First-principles data

With r2SCAN+rVV10 on rev-vdW-DF2 geometries, we obtain for an ordered monolayer of the carboxylic acid C11H5F17O2 (R-COOH → RCOO* + H*, R = 1H,1H,2H,2H-perfluorodecyl, H* on a surface anion) on clean β-Ga₂O₃ (010) surface (2.91 molecules/nm², 2 per cell) (remark: not checked against measurements; the uncoated surface has a lower, rebuilt form) an energy of reaction per attached molecule starting from the unfunctionalised substrate and the gas (negative if downhill) of -3.69 eV. Calculations on the recoil ejection of N from the surface of unsupported monolayer h-BN (outward normal impulse on an outermost nitrogen atom bound to the surface via 3 boron neighbors, recoil energy 20.66 eV, one trajectory in a 4.06 nm² simulation cell at 0 K) with r2SCAN molecular dynamics yield a normal translational energy En of N at time 40.11 fs of 1.62 eV and a normal translational energy En of N at time 51.81 fs of 1.40 eV. With HSE06 on r2SCAN geometries, we obtain for an In atom (bonded to 6 O; 3.05 Å from the defect) at interstitial H (charge -1; as a hydroxyl; nearest metals Ga at 2.2 Å, Zn at 2.3 Å, In at 2.4 Å, In at 3.0 Å and In at 3.0 Å) in amorphous InGaZnO_x (In/Ga/Zn molar ratio 2/1/1) (remark: such values missed their lab check, which had only other elements; a learned potential made the glass; it may ionize in a larger cell; metals trap two of the electrons, and in HSE06 such forms are almost never as stable as charge +1) a ¹¹⁵In NMR quadrupolar coupling parameter C_Q of -149 MHz. With DFT (r2SCAN), we obtain for an O atom (bonded to 1 Ga and 2 Zn; 3.57 Å from the defect) at an O vacancy (charge +2; the missing O was bonded to 1 Ga and 2 Zn; nearest metals Zn at 1.8 Å, Zn at 1.8 Å, Ga at 2.9 Å, Zn at 3.1 Å and Zn at 3.5 Å) in amorphous Ga-Zn oxide (Ga:Zn = 1:5) (remark: such values missed their lab check; a learned potential made the glass) a ¹⁷O quadrupolar coupling constant C_Q of 4.67 MHz and a quadrupole asymmetry parameter η of 0.20. With rev-vdW-DF2, we obtain for the reaction Al(EtCp)* → Al* + (EtCp)* on Al-terminated NiAl(100) (remark: this method missed its lab check; the barrier may be far too high, as the path may not begin at the reactant's lowest pose) a transition-state energy relative to the gas-phase reactant of -2.12 eV. With HSE06 (relaxed in HSE06), we obtain for an O vacancy in amorphous Sn-Zn oxide (Sn:Zn = 1:1) (mean over sites) (remark: a learned potential made the glass; not checked against measurements; the RPA puts such levels lower in energy; some of its traps are shallow in r2SCAN, and may ionise in a larger cell) a (2+/0) defect level below the bottom of the conduction band of 0.06 eV, a position of the +2/0 charge-state transition below the conduction band bottom, once each charge state has taken any downhill hop of -0.19 eV and a +2/0 charge transition level below the conduction-band edge, without any site change between charge states of 0.21 eV. Calculations on wurtzite AlN with Y on 8.33% of the cation sites ((0001) film at +1% biaxial strain, one quasi-random Al44Y4N48 cell, uniform polarization reversal through the layered hexagonal structure) with DFT-LDA (remark: not checked against measurements) yield a polarization reversal barrier of 302.0 meV per formula unit and a ΔE(reversed − initial), same dopant site occupancy of 0.4 meV per formula unit. Calculations on an Al atom (bonded to 3 N at 1.88 to 1.90 Å; 1.9 Å from the defect's centre; 3.6 Å into the Al0.25Ga0.75N from the interface at the N face (000-1) of GaN) at an N vacancy (charge 0; spin moment 1 μB; 4.1 Å into the Al0.25Ga0.75N from the interface at the N face (000-1) of GaN) in a stack of commensurately strained Al₀.₂₅Ga₀.₇₅N on (0001) GaN with r2SCAN ΔSCF on HSE06 geometries (remark: atoms' shifts narrowly missed their lab check; one small model of the interface; the alloy is an ordered stand-in; the mean of any spin-split line; includes a move of the unpaired electrons, which photoemission may not show; the frozen core made Al's shifts 12% off in test molecules) yield an Al 2p binding energy minus its average over interior sites of the Al₀.₂₅Ga₀.₇₅N without the defect of -0.03 eV. With DFT (PBEsol), we obtain for the band of the symmetric Al-O stretch of OH bonded to Al (mixed with the Al-O stretch of O bonded to Al and Si; bend of OH bonded to Al; one mode per cell) at the reacting site before the step Al-O-H* + Hf(NMe2)4 → Al-O-Hf(NMe2)3* + HNMe2 (earlier: AlMe3 monomer binds at O-H and loses Me as CH4, then H2O replaces the grafted group's Me with OH, releasing CH4 (twice)) on α-cristobalite SiO2(101) with 4.9 single silanols per nm² (1.6 nm² cell) (remark: not checked against measurements; less sure, as it couples to atoms that were held) an IR intensity per cell from the dynamic dipole normal to the surface of 30 km/mol. With hybrid DFT (HSE06), we obtain for the point defect Clᵢ in BiSbTe₃ [No. 10] (ordered compound, μi set to the pure elements) (remark: an unsure finite-size correction; a lower state may be missing; not checked against measurements) a midgap formation energy of 0.47 eV, a most stable charge state with the Fermi level at midgap of -1 e, a formation energy at the VBM for charge state +1 of 0.25 eV and a formation energy at the VBM for charge state -1 of 0.79 eV. Calculations on an ordered monolayer of the carboxylic acid C7HF5O2 (R-COOH → RCOO* + ½ H2, R = pentafluorophenyl) on Co(0001) (clean surface) (3.17 molecules/nm², 2 per cell) with rev-vdW-DF2 (remark: not checked against measurements; uncertain by about 0.2 μB) yield a change in the ferromagnetic slab's spin magnetic moment on monolayer formation of -0.1 μB per molecule. With DFT (r2SCAN), we obtain for V_O defect in amorphous In-Sb oxide, In/Sb = 5/1 (average over sites) (remark: a learned potential made the glass; not checked against measurements) a smallest single-jump barrier for the vacancy to move, charge +2 of 0.51 eV. Calculations on a single Ni adatom on Ti(0001) under 1.5% of biaxial compression with transition-state theory on RPBE with PBEsol's prefactor (remark: not checked against measurements) yield a single-path hopping rate in the most favourable direction at 25 °C of 6.4e+09 s⁻¹, a single-path hopping rate in the most favourable direction at 100 °C of 2.2e+10 s⁻¹ and a single-path hopping rate in the most favourable direction at 250 °C of 8.9e+10 s⁻¹. With r2SCAN+rVV10//rev-vdW-DF2, we obtain for the H abstraction step Mo((CH₃)₃CN)2Cl₂* → Mo(CH₃C(CH₂)(CH₃)N)((CH₃)₃CN)Cl₂* + H* on molybdenum(110) at an Zn precoverage of 14.3 nm⁻² (supercell area of 1.75 nm²) (remark: the same calculation in rev-vdW-DF2 missed its lab check on clean surfaces' barriers; an adsorbed state may be short-lived) an energy barrier for the surface reaction from the adsorbed initial state of 1.74 eV. With PBEsol on r2SCAN geometries, we obtain for antimony diffusing by the vacancy mechanism in Cu (copper) [No. 225] (replacing copper, with a copper-site vacancy as its partner) (remark: not checked against measurements) a barrier to long-range 3D migration of 0.90 eV, a peak energy of the highest impurity–vacancy exchange step, measured from the most strongly bound impurity–vacancy pair of 0.50 eV and a solute–vacancy binding energy (positive = attractive) of 0.46 eV. Calculations on the reaction Al(C2H5)(EtCp)* → Al(C2H5)* + (EtCp)* on Al-terminated Ni2Al3(10-11) with harmonic transition-state theory on rev-vdW-DF2 (remark: this method missed its lab check on barriers; the saddle has no imaginary mode on a rigid slab; the barrier may be too low, as DFT didn't follow the whole path) yield a log10(k_rev/s⁻¹) at 300 °C, per site at unit coverages of 6.8. Calculations on Feᵢ diffusion in ZrC (zirconium carbide) [No. 225] with DFT (r2SCAN) (remark: not checked against measurements) yield a barrier to long-range 3D migration of 1.16 eV and a solution energy at the highest saddle point, relative to bulk Fe of 6.61 eV. With HSE06 ΔSCF on r2SCAN geometries, we obtain for the (Li_Be–F_O) defect complex in wurtzite beryllium oxide (charge 0, atom: O with 3 Be at 1.58 to 1.59 Å and 1 Li at 1.79 Å, 1.8 Å from the defect) (remark: such values missed their lab check) an O 1s core-electron binding energy shift (ΔCEBE) relative to the pristine lattice of -0.89 eV. Calculations on the Si-N cleavage reaction in silicon nitride wet etching by aqueous HF₂⁻ (model cluster SiF₃-NHSiF₃) (3 additional explicit H₂O, etchant at 1 mol L⁻¹, associative reaction path) with ωB97M-V/SMD//B3LYP-D4 (remark: this method missed its lab check; ωB97M-V's Si-N barriers are far below those from measured etch rates) yield a ΔG‡ component at 25 °C from the electronic energy in vacuum of 95.9 kJ/mol, a continuum solvation term of the activation Gibbs energy ΔG‡ at 25 °C of -57.1 kJ/mol, a zero-point component ΔE_ZPE of the Gibbs activation energy at 25 °C of -4.5 kJ/mol, a thermal correction to ΔH‡ at 25 °C (ZPE not included) of -0.1 kJ/mol and an entropy term (-TΔS) of the free energy barrier at 25 °C of 1.4 kJ/mol. Calculations on an O atom (bonded to 3 In; 2.94 Å from the defect) at an O vacancy with one H 3.9 Å away (charge +1; as H on metal; the missing O was bonded to 1 In and 3 Zn; the metals nearest to the vacant site are Zn at 2.0 Å, Zn at 2.1 Å, Zn at 2.4 Å, In at 2.5 Å and In at 3.0 Å) in amorphous InGaZnO_x (In/Ga/Zn molar ratio 3/1/1) with DFT (r2SCAN) (remark: such values missed their lab check; a learned potential made the glass) yield a ¹⁷O quadrupolar coupling constant C_Q of 4.99 MHz and a quadrupole asymmetry parameter η of 0.53. Calculations on the (Hᵢ–W_Hf) defect complex in ordered Hf₀.₅Zr₀.₅O₂ [No. 7] (spin-polarized, total moment 2 μB at charge state +1 and 1 μB at charge state 0, not the lowest-energy structure but a metastable one at charge state +1) with DFT (r2SCAN) yield a total mass-weighted distortion ΔQ (+1/0) of 3.95 amu^½ Å and a largest atomic displacement between the +1 and 0 charge states of 1.05 Å. With ωB97M-V/SMD//B3LYP-D4, we obtain for the reaction of the OH⁻ anion with In(NH₂)₂(NH₃)–NHIn(NH₂)₂(NH₃) (model compound for InN) that cleaves the In–N linkage in water (explicit solvation by 3 extra waters, 1 molar etchant, hydrolytic mechanism) (remark: this method missed its lab check; includes the metal's uptake of water; the metal may hold too few waters; forms with a further bridge, which can be much lower, were left out) a Gibbs free energy of the reactant complex relative to the separated reactants at 25 °C of -116.9 kJ/mol, a Gibbs free energy of activation for In–N bond cleavage at 25 °C relative to the separated reactants of -72.5 kJ/mol and a relative Gibbs energy of the post-reaction complex (25 °C, separated reactants as zero) of -101.8 kJ/mol. Calculations on the Si-N cleavage reaction in silicon nitride wet etching by aqueous OH⁻ (model cluster Si(NH₂)₃-NH₂) (6 additional explicit H₂O, etchant at 1 mol L⁻¹, associative reaction path) with LC-ωPBE-D3(BJ)/SMD//B3LYP-D4 (remark: this method missed its lab check) yield a Gibbs free energy of the reactant complex relative to the separated reactants at 25 °C of 14.0 kJ/mol, a Gibbs energy of activation Δ‡G for TS1 measured from the isolated reactants (formation of the Si-O bond, 25 °C) of 51.4 kJ/mol, a free energy of intermediate 1 (adduct) at 25 °C with respect to the separated reactants of 22.2 kJ/mol, a ΔG(separated reactants → adduct Int2) at 25 °C of 3.3 kJ/mol, a relative Gibbs energy of intermediate 3 (adduct, 25 °C, separated reactants = 0) of 6.2 kJ/mol and a relative Gibbs energy of the post-reaction complex (25 °C, separated reactants as zero) of -49.1 kJ/mol. Calculations on N_Si–H complex near the SiO₂/Si(001) interface (model 2) (z = 8.3 Å into Si, with z = 0 at interface 1) with HISS (remark: one site in one model; one charge is only metastable; the passivant doesn't stay bonded at the defect; the same calculation in HSE06 missed its lab check) yield an ε(+1/0) − E_VBM, Si of -0.26 eV.